Relaxed structures from a DFT study of an In vacancy near the interface of Al2O3 on In-terminated InP(001)

They can include metastable forms and reference structures, such as a clean host or a free molecule. Learned potentials proposed many of the starting structures, and made any amorphous part.

A periodic cell (Al116H4In111O196P96, charge -3), relaxed in HSE06:
523
Lattice="11.8136 11.8136 0 -11.8136 11.8136 0 0.3338 0.4991 31.6408" pbc="T T T"
In -5.385 5.72 0.025
In -5.39 17.527 0.023
O -3.944 10.813 0.106
O 7.868 10.814 0.105
In -11.308 11.941 0.094
In 0.504 11.94 0.093
In -2.836 3.071 0.166
In -0.332 6.322 0.181
In -2.838 14.881 0.17
In -0.332 18.136 0.183
In 2.746 3.326 0.254
In 2.745 15.141 0.253
In -5.739 11.839 0.447
In 6.073 11.839 0.444
In -2.897 9.223 0.923
In 8.916 9.223 0.921
In -8.88 9.098 0.995
In 2.933 9.096 0.989
P 4.517 4.746 1.578
P 4.515 16.565 1.576
P -1.527 4.656 1.705
P -4.398 13.584 1.715
P 7.415 13.585 1.71
P -1.527 16.469 1.707
P 1.54 1.712 1.829
P 1.36 7.424 1.848
P -4.501 7.481 1.787
P 7.316 7.477 1.785
P 1.536 13.528 1.829
P -1.182 10.77 1.876
P 10.632 10.766 1.877
P 1.359 19.238 1.851
P 4.546 10.633 2.049
P -7.267 10.634 2.052
In 0.007 3.199 3.204
In 3.056 6.076 3.238
In -2.852 12.115 3.24
In 8.966 12.119 3.229
In 0 15.009 3.211
In -5.918 15.075 3.178
In 5.899 15.082 3.167
In 3.058 17.896 3.244
In -2.967 6.093 3.279
In 0.043 9.111 3.339
In -2.97 17.899 3.284
In 0.048 20.926 3.345
In -5.837 8.994 3.396
In 5.973 8.985 3.384
In -8.839 12.147 3.409
In 2.968 12.143 3.4
P 1.542 4.621 4.696
P -1.457 7.586 4.729
P -4.32 10.572 4.707
P 7.497 10.567 4.697
P 1.537 16.44 4.698
P -1.454 19.394 4.73
P -1.445 1.774 4.76
P -4.437 4.641 4.752
P -7.398 7.591 4.798
P 4.422 7.581 4.794
P -10.26 10.559 4.809
P 1.545 10.566 4.805
P -7.278 13.588 4.765
P -1.453 13.593 4.767
P 4.53 13.593 4.754
P -4.431 16.445 4.758
In 0.042 0.259 6.225
In -2.929 3.207 6.245
In 0.069 6.125 6.184
In -2.893 9.089 6.239
In 8.923 9.085 6.227
In -5.821 12.038 6.234
In 5.993 12.04 6.191
In 0.009 12.059 6.228
In 2.996 15.008 6.24
In 0.067 17.937 6.201
In 3.001 3.191 6.252
In -5.868 6.14 6.257
In 5.934 6.107 6.26
In -8.793 9.12 6.319
In 2.997 9.095 6.285
In -2.956 14.992 6.281
P 1.539 1.694 7.703
P 4.48 4.639 7.73
P -1.421 4.675 7.683
P -4.401 7.64 7.698
P 1.509 7.602 7.702
P 7.428 7.617 7.687
P -7.302 10.59 7.73
P -1.45 10.585 7.705
P 4.505 10.586 7.694
P 10.391 10.568 7.688
P -4.387 13.503 7.746
P 1.515 13.525 7.692
P 7.433 13.512 7.707
P -1.426 16.482 7.686
P 4.462 16.479 7.713
P 1.512 19.419 7.704
In 0.063 3.188 9.161
In 2.993 6.116 9.174
In -2.892 6.175 9.153
In 0.014 9.088 9.164
In 5.955 9.084 9.18
In 2.991 12.046 9.17
In 8.927 12.04 9.181
In 0.015 14.981 9.19
In 5.955 15.009 9.177
In -2.913 17.939 9.181
In 3.01 17.974 9.201
In 0.058 20.919 9.191
In -5.772 9.182 9.271
In -2.999 11.947 9.281
In -8.721 12.132 9.261
In -5.948 14.896 9.275
P -1.405 1.699 10.646
P -4.373 4.689 10.626
P -7.325 7.626 10.643
P 4.49 7.585 10.642
P -10.277 10.575 10.632
P 1.493 10.576 10.632
P 7.442 10.557 10.645
P -1.453 13.508 10.648
P 4.467 13.533 10.639
P -4.376 16.453 10.627
P 1.499 16.494 10.633
P -1.423 19.42 10.643
P 1.513 4.668 10.653
P -1.435 7.622 10.663
P -4.554 10.722 10.83
P -7.18 13.352 10.824
In -2.996 9.158 12.027
In -8.747 14.928 11.994
In -2.878 3.216 12.077
In 0.043 6.14 12.132
In 5.984 6.097 12.133
In -5.83 6.185 12.134
In 2.955 9.05 12.052
In 8.911 9.063 12.122
In -0.003 12.034 12.149
In 11.9 12.035 12.146
In 5.977 12.07 12.094
In 2.974 15.024 12.095
In -8.771 9.138 12.152
In -2.963 14.946 12.175
In 0.044 17.955 12.157
P -7.183 10.712 13.251
P -4.504 13.416 13.394
P 4.456 10.536 13.465
P 1.539 1.765 13.576
P -1.419 4.645 13.62
P 4.482 4.611 13.563
P -4.328 7.619 13.633
P 1.513 7.63 13.621
P 7.488 7.569 13.633
P -1.507 10.55 13.603
P 10.356 10.548 13.601
P 1.49 13.579 13.58
P 7.458 13.574 13.552
P -1.425 16.451 13.607
P 4.482 16.47 13.566
P 1.519 19.455 13.608
In -5.919 9.259 14.842
In -8.684 11.97 14.791
In 5.974 9.146 14.946
In 3.016 12.047 14.898
In 3.016 6.08 15.001
In 8.914 12.094 15.039
In -2.996 12.181 14.961
In -5.783 14.9 14.955
In 5.94 14.994 15.047
In 3.002 17.942 15.03
In 0.049 3.17 15.116
In -2.881 6.096 15.125
In -0.074 9.048 15.072
In 0.004 15.004 15.148
In -0.027 20.851 15.104
In -2.859 17.864 15.157
P 1.427 22.573 16.338
P 4.596 7.567 16.426
P 1.395 10.733 16.369
P -4.561 10.767 16.429
P 7.264 10.758 16.446
P -7.173 13.28 16.408
P 4.637 13.28 16.433
P 4.61 19.422 16.397
P 1.563 4.679 16.565
P -1.438 13.452 16.611
P 10.396 13.464 16.618
P -4.404 16.377 16.608
P 7.419 16.393 16.617
P 1.563 16.498 16.569
P -1.336 7.456 16.71
P -1.322 19.263 16.717
In 2.941 9.091 17.417
In 2.947 20.923 17.411
In -3.044 9.117 17.483
In 8.796 9.099 17.509
In -8.766 14.718 17.613
In 3.033 14.736 17.636
In -5.529 6.44 17.925
In -5.491 18.227 17.937
In 0.32 0.435 18.127
In 0.28 12.279 18.131
In -2.997 14.79 18.118
In 8.815 14.784 18.117
In 0.446 6.146 18.395
O 1.484 7.92 18.364
In 6.032 12.15 18.427
In -5.782 12.167 18.38
In 0.463 17.963 18.415
O 1.492 19.74 18.363
O -4.522 8.081 18.588
O 7.282 8.092 18.587
O 1.493 2.023 18.763
O 1.497 13.833 18.777
O -4.069 13.214 19.134
O 7.747 13.204 19.133
O -7.415 15.107 19.154
O 4.404 15.105 19.156
H -2.242 3.999 19.284
O -9.132 10.114 19.297
O 2.689 10.098 19.299
O -3.197 10.197 19.343
O 8.619 10.203 19.343
H -2.24 15.812 19.294
O 3.35 5.967 19.675
Al 1.309 8.971 19.741
O 3.341 17.77 19.677
Al 1.314 20.795 19.736
O -6.197 10.201 19.822
O 5.628 10.231 19.813
O -7.488 12.464 19.756
O 4.312 12.467 19.756
O 0.655 4.589 19.884
Al -4.691 9.268 19.895
Al 7.126 9.273 19.901
O 0.66 16.398 19.897
O 6.033 17.62 19.945
Al 4.564 4.797 19.989
O -0.384 9.34 20.018
Al 4.566 16.611 19.991
O -5.776 17.617 19.953
O -0.385 21.151 20.014
O -0.319 11.782 20.057
O 11.501 11.782 20.055
Al 1.094 2.914 20.213
Al 1.093 14.724 20.227
Al -1.734 10.627 20.302
Al 10.086 10.63 20.304
Al -7.837 10.813 20.304
Al 3.967 10.815 20.309
O -0.123 6.937 20.628
O -0.123 18.745 20.628
Al -7.464 14.021 20.723
Al 4.348 14.023 20.732
Al -3.887 13.22 20.935
Al 7.934 13.219 20.939
O -0.42 2.451 21.012
O -0.423 14.263 21.017
Al 3.045 6.778 21.143
O 2.24 8.304 21.106
O -5.595 13.982 21.127
O 6.22 13.976 21.121
Al 3.044 18.593 21.141
O 2.24 20.12 21.101
O 2.557 2.915 21.22
O 2.561 14.727 21.228
O -2.319 12.248 21.323
O 9.499 12.248 21.32
Al 0.397 5.482 21.37
O -4.68 8.204 21.373
O 7.128 8.209 21.374
Al 0.396 17.294 21.379
Al -5.651 6.692 21.511
Al 6.16 6.691 21.517
Al -0.869 8.326 21.5
Al -0.868 20.137 21.498
O -2.27 9.529 21.603
O -7.099 15.813 21.583
O 4.719 15.809 21.583
O -2.271 21.34 21.597
Al 11.352 12.578 21.749
O -3.315 14.856 21.698
O 8.503 14.855 21.691
Al -0.469 12.575 21.753
O -8.663 10.635 21.98
O 3.149 10.635 21.981
Al -1.584 3.234 22.128
O 2.061 5.623 22.127
O 4.502 6.887 22.136
O -4.539 11.956 22.141
O 7.279 11.952 22.137
Al -1.589 15.047 22.131
Al -5.153 15.472 22.117
Al 6.66 15.47 22.111
O 2.062 17.439 22.133
O 4.502 18.698 22.132
O -7.573 12.979 22.34
O 4.244 12.97 22.34
O -0.931 4.872 22.389
O -0.935 16.685 22.395
O -10.612 12.7 22.542
O 1.2 12.699 22.543
O -4.934 17.239 22.546
O 6.883 17.236 22.538
Al 3.026 4.055 22.577
O -1.986 7.374 22.638
Al 2.129 9.24 22.62
Al 3.024 15.871 22.583
O -1.985 19.188 22.636
Al 2.131 21.056 22.617
Al -3.379 8.552 22.666
O 0.313 9.032 22.691
Al -3.376 20.366 22.668
O 0.313 20.846 22.687
Al -5.896 12.881 22.795
Al 5.922 12.877 22.796
Al -2.893 11.507 22.992
Al 8.926 11.508 22.992
Al -8.992 12.126 22.98
Al 2.82 12.125 22.984
O 10.821 11.45 23.182
O -0.996 11.45 23.187
O -0.883 2.315 23.471
O -0.887 14.127 23.473
Al -1.608 6.001 23.637
O -5.353 14.478 23.569
O 6.466 14.475 23.562
Al -1.614 17.816 23.642
O 1.576 3.702 23.766
O 2.856 8.088 23.783
O -3.311 9.968 23.845
O 8.507 9.97 23.844
O 1.571 15.517 23.765
O 2.854 19.901 23.779
Al 0.973 2.023 23.942
O 4.102 4.734 23.868
Al 0.969 13.837 23.942
O 4.102 16.548 23.865
Al 3.784 6.547 23.96
O -4.249 7.695 24.022
O 7.568 7.699 24.023
Al -0.077 10.211 23.97
Al 3.78 18.36 23.954
Al -0.076 22.023 23.968
Al -4.622 6 24.231
O 1.751 10.314 24.233
O -3.028 12.903 24.159
O 8.79 12.905 24.155
Al -4.636 17.822 24.241
O 1.75 22.124 24.233
O -2.928 5.185 24.447
O -9.069 13.016 24.539
O 2.745 13.023 24.538
O -2.935 17.005 24.454
O -0.145 6.338 24.599
O -5.711 12.238 24.582
O 6.109 12.239 24.58
O -0.148 18.153 24.6
Al -4.531 13.536 24.784
Al 7.287 13.538 24.781
Al 1.139 5.084 24.859
O 5.271 6.838 24.861
Al 1.135 16.898 24.861
O 5.261 18.641 24.867
Al -1.582 13.459 25.111
Al 10.234 13.462 25.11
Al 2.362 8.954 25.242
Al 2.36 20.764 25.241
Al -3.678 8.953 25.279
Al 8.138 8.956 25.28
O 0.205 1.418 25.414
O 2.569 5.938 25.381
O -0.853 9.563 25.412
O 0.204 13.231 25.414
Al -6.831 16.363 25.385
Al 4.983 16.388 25.389
O -5.09 16.572 25.415
O 6.728 16.575 25.412
O 2.568 17.749 25.381
O -0.853 21.378 25.41
O -5.493 9.566 25.589
O 6.323 9.571 25.59
O -2.407 7.589 25.758
O -2.406 19.405 25.761
Al -3.357 4.131 25.907
Al -0.492 7.755 25.869
Al -3.36 15.944 25.908
Al -0.493 19.57 25.871
O -1.658 3.325 25.998
Al -6.443 8.159 26.049
Al 5.373 8.164 26.049
O -1.661 15.137 25.998
Al -5.769 11.247 26.058
Al 6.046 11.251 26.058
Al -8.166 13.203 26.055
Al 3.648 13.215 26.054
O -7.256 14.776 26.13
O 4.557 14.791 26.128
O -4.038 14.305 26.229
O 7.778 14.306 26.226
O 0.997 4.28 26.449
O 1.207 8.305 26.376
O 3.692 8.745 26.358
O 1.205 20.118 26.376
O 3.69 20.555 26.358
O -2.123 12.283 26.505
O 9.691 12.285 26.503
O 0.994 16.093 26.451
O -7.277 11.821 26.744
O 4.538 11.832 26.74
O -3.257 9.726 26.883
O 8.558 9.729 26.884
Al -1.578 10.521 26.88
Al 10.236 10.522 26.879
Al 0.716 0.976 26.997
O 4.46 5.323 27.008
Al 0.716 12.79 26.997
O 4.458 17.146 27.016
Al 2.578 5.086 27.135
Al 2.576 16.901 27.136
Al -0.435 3.593 27.249
O -0.754 6.539 27.207
Al -2.518 6.649 27.24
O 6.524 7.458 27.249
O 0.217 11.177 27.244
O -0.756 18.352 27.208
Al -2.519 18.462 27.241
O 0.215 22.991 27.245
O -5.292 7.46 27.252
O -9.458 13.247 27.305
O 2.355 13.252 27.304
Al -0.438 15.406 27.25
O -3.213 5.06 27.444
O -4.913 12.088 27.414
O 6.902 12.09 27.415
O -3.214 16.872 27.445
Al -3.428 13.111 27.595
Al 8.387 13.114 27.595
Al 2.565 8.085 27.742
Al 2.564 19.899 27.744
Al -7.043 15.458 27.888
Al 4.77 15.464 27.887
O -0.304 1.996 28.049
O -0.305 13.809 28.049
O 1.896 6.425 28.106
O 1.894 18.24 28.107
Al -4.18 8.871 28.244
Al 7.636 8.871 28.244
Al 5.519 6.328 28.266
Al 5.516 18.146 28.272
O 3.033 3.792 28.358
O -1.025 9.433 28.418
O 3.032 15.609 28.36
O -1.024 21.246 28.418
O 4.123 7.547 28.536
Al -6.455 12.176 28.538
Al 5.359 12.183 28.535
O 4.121 19.365 28.543
Al 0.244 6.137 28.566
O -5.745 9.685 28.633
O 6.07 9.681 28.631
O -6.963 13.892 28.627
O 4.85 13.897 28.626
O -5.697 16.444 28.641
O 6.117 16.448 28.643
Al 0.243 17.95 28.567
O -2.999 7.484 28.658
O -3.305 14.505 28.745
O 8.504 14.507 28.744
O -2.999 19.298 28.659
O -0.159 4.433 28.825
O 1.976 9.53 28.847
Al 0.384 10.372 28.775
O -0.161 16.245 28.826
O 1.975 21.344 28.849
Al 0.384 22.186 28.776
Al -8.781 13.739 28.937
Al 3.031 13.743 28.936
Al -3.971 16.079 28.918
Al 7.842 16.082 28.917
O -2.626 12.153 29.056
O 9.189 12.156 29.057
O -8.15 11.946 29.331
O 3.665 11.949 29.327
Al -1.163 13.04 29.429
Al 10.653 13.04 29.429
Al -6.665 8.556 29.569
Al 5.149 8.551 29.565
Al -1.828 8.413 29.672
O -3.354 9.56 29.737
O 8.461 9.561 29.738
Al -1.827 20.226 29.673
O -0.359 7.115 29.819
O -0.36 18.928 29.82
O -5.737 7.087 29.945
O 6.077 7.082 29.942
O -0.038 11.711 29.91
O -0.038 23.525 29.911
Al -8.811 10.506 29.965
Al 3.005 10.507 29.961
Al -3.797 11.218 29.991
Al 8.018 11.219 29.99
O -5.393 12.04 30.029
O 6.421 12.041 30.027
O 1.707 2.145 30.136
O 1.707 13.959 30.137
Al 0.552 3.495 30.186
Al 0.551 15.307 30.186
O -3.728 4.834 30.629
O -3.729 16.644 30.63
O -0.933 2.502 30.723
O -7.668 9.374 30.709
O 4.147 9.372 30.704
O -0.934 14.313 30.725
H -7.578 14.861 30.847
H 4.236 14.859 30.852
O 1.27 4.735 31.205
O 1.269 16.548 31.206
O -1.465 8.457 31.423
O -9.711 10.84 31.427
O 2.107 10.843 31.424
O -1.465 20.27 31.423
